Computed values

SnGe3 (Cm), Bi substituting for Ge (site 10 of 12), 1 in 36
functional: OFR2
N(E) within ~0.4 eV of E_F: 0.127 states/eV per atom

Ir2Rh9Co (P4/mmm), B_i× defect, periodic cell with 48 atoms
functional: r2SCAN meta-GGA
remark: not the ground state
N(E) within ~0.4 eV of E_F: 1.146 states/eV per atom
near-E_F spin polarization: 0.78 %
maximum site-projected spin moment: 2.214 Bohr magnetons

Co3Ni5Cu2 (P3m1), Pt_Ni defect (site 2 of 5), 20% Pt-doped
functional: HSE12s
remark: doubtful: the cell isn't fully relaxed
N(E) within ~0.4 eV of E_F: 0.301 states/eV per atom
near-E_F spin polarization: -22.54 %
total magnetization of the cell: 10.59 Bohr magnetons
maximum site-projected spin moment: 2.289 Bohr magnetons

V5Al (C2/m)
functional: optB86b-vdW
N(E) within ~0.4 eV of E_F: 1.111 states/eV per atom

Hf2Nb2CN3 (P2/m), neutral B interstitial, 32-atom cell
functional: r2SCAN meta-GGA
N(E) within ~0.4 eV of E_F: 0.302 states/eV per atom

Ti2NbZn3 (P4/mmm), Ta_Ti defect, 1 out of 8
functional: HSE06 hybrid DFT
N(E) within ~0.4 eV of E_F: 0.572 states/eV per atom

Ga4NPAs2 (Pmm2)
functional: MGGAC
remark: doubtful: the average over energy may be far from the value at the Fermi level itself, and can even change the other way
N(E) within ~0.4 eV of E_F: 0.017 states/eV per atom

SnGe7 (C2/m)
functional: vdW-DF3-opt1
N(E) within ~0.4 eV of E_F: 0.058 states/eV per atom

purple plague (gold dialuminide) (Fm-3m)
functional: SOGGA11
N(E) within ~0.4 eV of E_F: 0.303 states/eV per atom

Mg2Mo3O8 (P63mc), Ta_Mg defect (6-fold site), 1 out of 4
functional: DFT (PBEsol)
remark: doubtful: a label or description may not fit the structure that was computed
N(E) within ~0.4 eV of E_F: 0.168 states/eV per atom

Ba5InAl5 (P-6m2), Sn_Al defect (4-fold site), 1 out of 15
functional: HSE06 hybrid DFT
N(E) within ~0.4 eV of E_F: 0.523 states/eV per atom

Ti6PdBi (Pm-3), Pb substituting for Bi, 1 in 4
functional: SCAN+rVV10
N(E) within ~0.4 eV of E_F: 1.021 states/eV per atom

Cu2Cr3SbS8 (R-3m), S_i× defect, periodic cell with 28 atoms
functional: DFT (PBEsol)
N(E) within ~0.4 eV of E_F: 0.295 states/eV per atom
near-E_F spin polarization: 45.50 %
total magnetization of the cell: 15.61 Bohr magnetons
maximum site-projected spin moment: 2.577 Bohr magnetons

Pd5Zn6 (C2/m)
functional: HSEsol
N(E) within ~0.4 eV of E_F: 0.238 states/eV per atom

Y4PtGa12 (Im-3m), Al substituting for Ga (9-fold site), 1 in 24
functional: r2SCAN meta-GGA
N(E) within ~0.4 eV of E_F: 0.226 states/eV per atom

WTi2Si2C5 (R3m), neutral Si-on-W antisite, 40-atom cell
functional: r2SCAN+SOC
remark: doubtful: the average over energy may be far from the value at the Fermi level itself, and can even change the other way
N(E) within ~0.4 eV of E_F: 0.234 states/eV per atom

MnCo2Sn (P4/mmm), Co_Sn× defect, periodic cell with 32 atoms
functional: mBEEF
N(E) within ~0.4 eV of E_F: 0.646 states/eV per atom
near-E_F spin polarization: -12.82 %
total magnetization of the cell: 47.3 Bohr magnetons
maximum site-projected spin moment: 3.598 Bohr magnetons

BaCuZnAl (R3m), Ge substituting for Al, 1 in 8
functional: DFT (PBEsol)
N(E) within ~0.4 eV of E_F: 0.558 states/eV per atom

CrRh2Se4 (P-1), Mn_Rh defect, 1 out of 8
functional: r2SCAN+rVV10
N(E) within ~0.4 eV of E_F: 0.336 states/eV per atom
near-E_F spin polarization: 2.63 %
total magnetization of the cell: 4.678 Bohr magnetons
maximum site-projected spin moment: 4.217 Bohr magnetons

Pt8Cu (I4/mmm)
functional: r2SCAN+SOC
N(E) within ~0.4 eV of E_F: 1.126 states/eV per atom

Nb2WCo9 (P4/mmm), Ta_Nb defect, 1 out of 8
functional: DFT (PBEsol)
N(E) within ~0.4 eV of E_F: 0.959 states/eV per atom

TiNb2Al2 (P4/mbm), H_i× defect, periodic cell with 30 atoms
functional: rev-vdW-DF2
N(E) within ~0.4 eV of E_F: 0.706 states/eV per atom

TiCo7Al8 (Cmmm), pair arrangement: intermediate
functional: r2SCAN meta-GGA
remark: doubtful
N(E) within ~0.4 eV of E_F: 0.374 states/eV per atom
near-E_F spin polarization: 32.80 %
total magnetization of the cell: 5.678 Bohr magnetons
maximum site-projected spin moment: 0.979 Bohr magnetons

RuRhPtAl3 (Amm2)
functional: DFT (PBEsol)
N(E) within ~0.4 eV of E_F: 0.231 states/eV per atom

LaTa6Sn6 (P6/mmm), V_Ta× defect, periodic cell with 26 atoms
functional: r2SCAN+SOC
N(E) within ~0.4 eV of E_F: 0.460 states/eV per atom

SnNbVS6 (P3m1)
functional: DFT (PBEsol)
N(E) within ~0.4 eV of E_F: 0.456 states/eV per atom
near-E_F spin polarization: 40.91 %
maximum site-projected spin moment: 1.062 Bohr magnetons

SbTe5 (P2/m), V_Te× defect (next to 6 Te), periodic cell with 48 atoms
functional: HISS
N(E) within ~0.4 eV of E_F: 0.364 states/eV per atom

Pd4Cu3In2 (C2/m), Cu_In× defect, periodic cell with 36 atoms
functional: r2SCAN+SOC
N(E) within ~0.4 eV of E_F: 0.372 states/eV per atom

MgHf5Ir6 (Immm)
functional: HSE06 hybrid DFT
N(E) within ~0.4 eV of E_F: 0.381 states/eV per atom

HfTi4Se8Te2 (P-3m1)
functional: r2SCAN+D3(BJ)
N(E) within ~0.4 eV of E_F: 0.366 states/eV per atom

AuCuSn2 (P-3m1), neutral Sn vacancy (next to 6 Au), 36-atom cell
functional: r2SCAN+D3(BJ)-ATM
N(E) within ~0.4 eV of E_F: 0.342 states/eV per atom

Ti6ZnBi (P-6m2), V_Ti× defect (site 2 of 2), periodic cell with 24 atoms
functional: WC
N(E) within ~0.4 eV of E_F: 1.272 states/eV per atom